Calculated properties

Crystal & Symmetry & Theory & Result \\
\hline
Ti$_{3}$SnO$_{8}$ & #71 & HSE06 hybrid DFT & calculated min. direct gap 3.39 eV \\
Tb$_{4}$Mn$_{3}$GeO$_{14}$ & #166 & r2SCAN+rVV10 & E$_{form}$ -3.00 eV per atom \\